Simulation summary

Q: What does HSE06 on r2SCAN+rVV10 geometries give for Pca2₁ ZrO₂ with 6.25% Ti on the cation sites ((001)-oriented film at -2% epitaxial strain, biaxial, one Zr₃₀Ti₂O₆₄ special quasirandom structure, uniform switching through the Pbcm phase, oxygen ions passing through the cation planes) (remark: not checked against measurements)?
A: The polarization switching barrier is 129.9 meV per formula unit.

Task: estimate the r2SCAN+rVV10 result for Al-doped polar orthorhombic Hf₀.₅Zr₀.₅O₂ (Pca2₁) with Al on 6.25% of cation sites and charge-compensating vacancies on 1.56% of O sites ((001)-oriented film at -2% epitaxial strain, biaxial, one Hf₁₅Zr₁₅Al₂O₆₃ special quasirandom structure, uniform switching through the t-phase) (remark: not checked against measurements).
Answer: polarization switching barrier 61.2 meV per formula unit, ΔE between final and initial polarization states, E_final − E_initial, with dopants kept on their original sites 42.3 meV per formula unit and ferroelectric polarization Ps along c, half of the total reversal 2P_s 51.5 μC/cm2

Task: estimate the r2SCAN+rVV10 result for La-doped polar orthorhombic Hf₀.₅Zr₀.₅O₂ (Pca2₁) with La on 6.25% of cation sites and charge-compensating vacancies on 1.56% of O sites (ε = +1% (biaxial), (111) film, Hf₁₅Zr₁₅La₂O₆₃ SQS supercell, uniform P reversal, spacer and polar layers trading places) (remark: not checked against measurements).
Answer: polarization switching barrier 44.7 meV per formula unit, ΔE between final and initial polarization states, E_final − E_initial, with dopants kept on their original sites 24.4 meV per formula unit, ferroelectric polarization Ps along c, half of the total reversal 2P_s 43.7 μC/cm2 and spontaneous polarization along the film normal 25.1 μC/cm2

Q: What does HSE06 on r2SCAN+rVV10 geometries give for HfO₂ in the polar orthorhombic Pca2_1 phase ((001)-oriented film under +1% epitaxial (biaxial) strain, coherent switching in which polar and spacer layers interchange) (remark: not checked against measurements; the band's highest image may be no saddle)?
A: The polarization switching barrier is 85.3 meV per formula unit.

Task: estimate the r2SCAN result for polar orthorhombic (Pca21) HfO2 with Al on 12.5% of the cation sites, Ti on 6.25% of the cation sites and compensating vacancies on 3.12% of the O sites (stress-free, one quasi-random Hf26Al4Ti2O62 cell, uniform polarization reversal with oxygen crossing the cation planes, through Pbcm) (remark: not checked against measurements; the polar phase is strongly distorted).
Answer: polarization switching barrier 183.3 meV per formula unit, ΔE between final and initial polarization states, E_final − E_initial, with dopants kept on their original sites 32.9 meV per formula unit and ferroelectric polarization Ps along c, half of the total reversal 2P_s 89.0 μC/cm2

Q: What does r2SCAN+rVV10 give for Be-doped polar orthorhombic HfO₂ (Pca2₁) with Be on 9.38% of cation sites and charge-compensating vacancies on 4.69% of O sites (no applied stress, one quasirandom Hf₂₉Be₃O₆₁ supercell, single-domain homogeneous reversal, Pbcm-mediated, O crossing from one side of the cation planes to the other) (remark: not checked against measurements; the polar phase is strongly distorted; a more distorted form of the stress-free polar phase is lower; includes an atom's hop to another site)?
A: The polarization switching barrier is 132.9 meV per formula unit, the ΔE between final and initial polarization states, E_final − E_initial, with dopants kept on their original sites is 21.1 meV per formula unit and the ferroelectric polarization Ps along c, half of the total reversal 2P_s is 74.4 μC/cm2.

Task: estimate the r2SCAN+rVV10 result for AlN (wurtzite), Ga content 50% of cation sites (unstressed, one Al₂₄Ga₂₄N₄₈ SQS, uniform polarity inversion across the flat-layer hexagonal state) (remark: not checked against measurements).
Answer: polarization switching barrier 394.5 meV per formula unit and ΔE between final and initial polarization states, E_final − E_initial, with dopants kept on their original sites 0.0 meV per formula unit

Task: estimate the LDA result for wurtzite Al0.67Sc0.33N with B on 16.7% of the cation sites (stress-free, one quasi-random Al24Sc16B8N48 cell, lowest unconstrained path found for polarization reversal in 48 formula units) (remark: not checked against measurements).
Answer: polarization switching barrier 48.2 meV per formula unit

Q: What does r2SCAN give for the ferroelectric orthorhombic phase of ZrO₂ with 12.5% Ce on cation sites, the dopants filling neighbouring cation layers perpendicular to [100] one after another (uniform switching with interconversion of polar and spacer layers, Zr₂₈Ce₄O₆₄ supercell, no external stress) (remark: not checked against measurements)?
A: The polarization switching barrier is 25.4 meV per formula unit, the ΔE between final and initial polarization states, E_final − E_initial, with dopants kept on their original sites is -0.1 meV per formula unit and the ferroelectric polarization Ps along c, half of the total reversal 2P_s is 47.6 μC/cm2.

Task: estimate the LDA result for polar orthorhombic (Pca21) Hf0.5Zr0.5O2 with Ga on 12.5% of the cation sites and Nb on 12.5% of the cation sites (stress-free, one quasi-random Hf12Zr12Ga4Nb4O64 cell, uniform polarization reversal through the tetragonal structure) (remark: not checked against measurements; the tetragonal structure is distorted).
Answer: polarization switching barrier 17.6 meV per formula unit, ΔE between final and initial polarization states, E_final − E_initial, with dopants kept on their original sites -6.7 meV per formula unit and ferroelectric polarization Ps along c, half of the total reversal 2P_s 44.2 μC/cm2

Q: What does LDA give for polar orthorhombic (Pca21) ZrO2 ((001) film at +1% biaxial strain, uniform polarization reversal with oxygen crossing the cation planes, through Pbcm) (remark: not checked against measurements)?
A: The polarization switching barrier is 129.6 meV per formula unit and the ferroelectric polarization Ps along c, half of the total reversal 2P_s is 66.7 μC/cm2.

Q: What does r2SCAN give for polar orthorhombic (Pca21) Hf0.75Zr0.25O2 with uncompensated vacancies on 4.69% of the O sites (stress-free, one quasi-random Hf24Zr8O61 cell, uniform polarization reversal through the tetragonal structure) (remark: not checked against measurements)?
A: The polarization switching barrier is 64.8 meV per formula unit, the ΔE between final and initial polarization states, E_final − E_initial, with dopants kept on their original sites is 5.6 meV per formula unit and the ferroelectric polarization Ps along c, half of the total reversal 2P_s is 53.1 μC/cm2.

Q: What does PBEsol give for Ba-doped polar orthorhombic HfO₂ (Pca2₁) with Ba on 3.12% of cation sites and charge-compensating vacancies on 1.56% of O sites (ε = +1% (biaxial), (001) film, Hf₃₁BaO₆₃ SQS supercell, uniform P reversal, spacer and polar layers trading places) (remark: not checked against measurements)?
A: The polarization switching barrier is 33.4 meV per formula unit, the ΔE between final and initial polarization states, E_final − E_initial, with dopants kept on their original sites is 22.6 meV per formula unit and the ferroelectric polarization Ps along c, half of the total reversal 2P_s is 46.2 μC/cm2.

Task: estimate the HSE06 on r2SCAN+rVV10 geometries result for HfO₂:(Sc,F) in the polar Pca2₁ phase, 6.25% cation-site Sc and 3.12% anion-site F (σ = 0, one Hf₃₀Sc₂O₆₂F₂ SQS supercell, coherent polarization reversal with polar/spacer layer exchange) (remark: not checked against measurements; may be too low, as this method's own top may lie elsewhere; another path to the same state is lower).
Answer: polarization switching barrier 61.5 meV per formula unit

Q: What does r2SCAN+rVV10 give for polar orthorhombic (Pca21) ZrO2 with Si on 6.25% of the cation sites ((001) film at -2% biaxial strain, one quasi-random Zr30Si2O64 cell, uniform polarization reversal with oxygen crossing the cation planes, through Pbcm) (remark: not checked against measurements)?
A: The polarization switching barrier is 138.4 meV per formula unit, the ΔE between final and initial polarization states, E_final − E_initial, with dopants kept on their original sites is -4.3 meV per formula unit and the ferroelectric polarization Ps along c, half of the total reversal 2P_s is 77.6 μC/cm2.

Task: estimate the HSE06 on r2SCAN+rVV10 geometries result for polar orthorhombic (Pca21) HfO2 with Nb on 6.25% of the cation sites and N on 3.12% of the anion sites (stress-free, one quasi-random Hf30Nb2O62N2 cell, uniform polarization reversal with the polar and spacer layers swapping roles) (remark: not checked against measurements; may be too low, as this method's own top may lie elsewhere).
Answer: polarization switching barrier 37.2 meV per formula unit